Simulation summary

compound	symmetry	system	method	remark	specific surface energy [J m⁻²]
BiLi	P4/mmm, no. 123	(110) facet, 11.8-Å-thick slab	PBEsol	-	0.43
TiGeSi	Fdd2	(100) surface, 4.9 Å film	PET-OMat-S (machine-learned potential)	-	1.14
CdCaS2O8	Amm2, no. 38	(010) facet, 6.9-Å-thick slab	PBEsol	-	0.22
Pb6S5Se	C2/m, no. 12	(010) facet, 12.6-Å-thick slab	RPBE	doubtful: it includes the strain energy of another functional's geometry	0.14
ZnMgO2	P3m1, no. 156	(11-20) facet, 6.5-Å-thick slab	PBEsol	-	1.22
Mo3InSe3	P63/m	(0001) surface, 6.7 Å film	MACE-MPA-0 (machine-learned potential)	-	0.75
Zn2CdS3	Cmc21	(100) surface, 17.8 Å film	SevenNet-l3i5 (machine-learned potential)	-	0.35
MgBeO2	P3m1	(11-20) surface, 10.5 Å film	PBEsol	-	0.62